First-principles data

Bi<sub>2</sub>MoTe<sub>2</sub> (Pmm2) by r2SCAN+rVV10 => density 8.69 g/cm³, energy above competing phases 81 meV/atom, cohesive energy 3.34 eV/atom, states at Fermi level 0.179 per eV per atom
O<sub>13</sub>P<sub>2</sub>W<sub>3</sub> (Pnma) by r2SCAN+rVV10 => density 5.58 g/cm³, energy above competing phases -6 meV/atom, cohesive energy 6.20 eV/atom, states at Fermi level 0.19 per eV per atom
TlAu2InTe4 (I222) by r²SCAN => density 7.55 g/cm³, energy above competing phases 81 meV/atom, cohesive energy 2.77 eV/atom
Hf<sub>5</sub>N<sub>7</sub>Nb<sub>2</sub> (P-1) by r²SCAN => density 12.22 g/cm³, cohesive energy 7.28 eV/atom, states at Fermi level 0.307 per eV per atom
NaBaCaGaS4 (I-4) by r²SCAN => density 3.24 g/cm³, cohesive energy 4.18 eV/atom
BePdSi (P4/nmm) by LDA => density 6.48 g/cm³, energy above competing phases 192 meV/atom, states at Fermi level 0.31 per eV per atom
CrLu<sub>2</sub>O<sub>7</sub>Ta (P4<sub>1</sub>22) by r2SCAN+U => density 8.94 g/cm³, energy above competing phases 37 meV/atom
BeO<sub>2</sub>Zn (I-42d) by r²SCAN => density 4.93 g/cm³, energy above competing phases 43 meV/atom, cohesive energy 5.00 eV/atom
PtAg3 (Pm-3m) by r²SCAN => density 12.95 g/cm³, energy above competing phases 27 meV/atom, cohesive energy 3.59 eV/atom, states at Fermi level 0.30 per eV per atom
Ir<sub>2</sub>LiSi<sub>2</sub>Sn (P6<sub>3</sub>/mmc) by r²SCAN => density 10.52 g/cm³, energy above competing phases 51 meV/atom, cohesive energy 5.29 eV/atom, states at Fermi level 0.27 per eV per atom
B<sub>2</sub>Se<sub>4</sub>Zn (I-4) by r2SCAN+rVV10 => density 5.18 g/cm³, energy above competing phases 33 meV/atom, cohesive energy 3.93 eV/atom
GeMgRb<sub>2</sub>Te<sub>4</sub> (C2/c) by r2SCAN+rVV10 => density 4.19 g/cm³, energy above competing phases 36 meV/atom, cohesive energy 3.02 eV/atom
BRh<sub>6</sub>Sc<sub>2</sub> (Fm-3m) by r²SCAN => density 9.44 g/cm³, energy above competing phases -76 meV/atom, cohesive energy 6.00 eV/atom, states at Fermi level 0.59 per eV per atom
O<sub>7</sub>TiV<sub>2</sub> (Pa-3) by r²SCAN => density 2.76 g/cm³, energy above competing phases -20 meV/atom, cohesive energy 6.14 eV/atom
PbSc<sub>2</sub>SeTe<sub>3</sub> (Pnma) by r²SCAN => density 6.11 g/cm³, energy above competing phases 46 meV/atom, cohesive energy 4.14 eV/atom
AlAu<sub>5</sub>Zn<sub>4</sub> (P4/mmm) by r²SCAN => density 13.48 g/cm³, cohesive energy 2.90 eV/atom, states at Fermi level 0.23 per eV per atom
ordered HgW<sub>1.5</sub>Mo<sub>0.5</sub>Se<sub>3</sub>S (R-3m) by r2SCAN+rVV10 => density 8.88 g/cm³, energy above competing phases 17 meV/atom, cohesive energy 4.52 eV/atom
Cl<sub>2</sub>PtSnTe<sub>2</sub> (R-3m) by r2SCAN+rVV10 => density 6.16 g/cm³, energy above competing phases 86 meV/atom, cohesive energy 3.61 eV/atom
MgZn4O5 (I-4) by r²SCAN => density 5.15 g/cm³, energy above competing phases 31 meV/atom, cohesive energy 4.05 eV/atom
InAs2Se6 (C2/c) by r2SCAN+rVV10 => density 4.45 g/cm³, energy above competing phases 109 meV/atom, cohesive energy 2.93 eV/atom, states at Fermi level 0.02 per eV per atom
N<sub>4</sub>Sc<sub>2</sub>Te (Fd-3m) by r²SCAN => density 5.17 g/cm³, energy above competing phases 516 meV/atom, cohesive energy 4.95 eV/atom, states at Fermi level 0.03 per eV per atom
PdZr<sub>3</sub> (Cmcm) by r²SCAN => density 7.45 g/cm³, energy above competing phases 25 meV/atom, cohesive energy 5.64 eV/atom, states at Fermi level 1.04 per eV per atom
ordered Hg<sub>0.5</sub>Cd<sub>0.5</sub>S (I-42d) by r2SCAN+rVV10 => density 6.20 g/cm³, energy above competing phases 26 meV/atom, cohesive energy 2.53 eV/atom
CaCrFKO<sub>4</sub> (C2/c) by r²SCAN => density 2.70 g/cm³, cohesive energy 4.98 eV/atom
ReZr<sub>8</sub> (C2/m) by r²SCAN => density 7.61 g/cm³, energy above competing phases 28 meV/atom, cohesive energy 5.92 eV/atom, states at Fermi level 0.87 per eV per atom
TaMn2 (P63/mmc) by r²SCAN => density 11.30 g/cm³, energy above competing phases -8 meV/atom, cohesive energy 4.90 eV/atom, states at Fermi level 0.78 per eV per atom
Mg<sub>3</sub>NiO<sub>4</sub> (I4/mmm) by r2SCAN+U+rVV10 => density 4.43 g/cm³, energy above competing phases -5 meV/atom
OSb<sub>2</sub>Ti<sub>6</sub> (P-3m1) by GGA-PBEsol => density 6.52 g/cm³, energy above competing phases 17 meV/atom, states at Fermi level 0.99 per eV per atom
AsLiO<sub>5</sub>Si (P321) by r²SCAN => density 3.69 g/cm³, energy above competing phases 127 meV/atom, cohesive energy 4.99 eV/atom
Ag2CdGeTe4 (I-4) by r2SCAN+rVV10 => density 5.97 g/cm³, energy above competing phases 6 meV/atom, cohesive energy 2.89 eV/atom
As<sub>3</sub>Hf<sub>2</sub>KTe<sub>6</sub>Zr<sub>4</sub> (Amm2) by r²SCAN => density 5.90 g/cm³, energy above competing phases 42 meV/atom, cohesive energy 4.83 eV/atom, states at Fermi level 0.29 per eV per atom
As<sub>2</sub>O<sub>7</sub>Si<sub>2</sub> (P3) by r²SCAN => density 3.01 g/cm³, energy above competing phases 63 meV/atom, cohesive energy 5.34 eV/atom